{"compound": "K5CuO2(CO3)", "space_group": "Aem2", "method": "r²SCAN+SOC", "r2SCAN gap with the coupling [eV]": 1.44}
{"compound": "TaNi14In", "space_group": "P4/mmm", "method": "r²SCAN", "volume [Å³ per atom]": 11.4}